{"formula": "aluminum oxychloride (AlOCl)", "sg": "Pmmn, No. 59", "xc": "r2SCAN", "mass density [g/cm^3]": 2.83, "ΔE vs. competing phases [meV per atom]": -1, "cohesive energy E_c [eV per atom]": 5.21, "measured": "density 2.6 g/cm³ (powder, X-ray density, X-ray diffraction)"}